{"compound": "TiNbWN3", "space_group": "P3m1", "method": "LDA", "D(E) averaged from about 0.4 eV below to about 0.4 eV above E_F [states/eV per atom]": 0.304}
{"compound": "Ba2Au3Zn4Al", "space_group": "P-4m2", "system": "neutral point defect Vac_Zn (site 2 of 3), simulation box of 40 atoms", "method": "HSE12", "D(E) averaged from about 0.4 eV below to about 0.4 eV above E_F [states/eV per atom]": 0.399}